First-principles data

According to hybrid DFT (HSE06), Bi_Se defect in a free-standing 2H-WSe2 monolayer (remark: a lower bound, as the guest's own compounds aren't counted; not checked against measurements) has a formation energy when neutral (W-rich, with Bi from solid Bi) of 1.70 eV and a formation energy when neutral (Se-rich, with Bi from solid Bi) of 2.67 eV.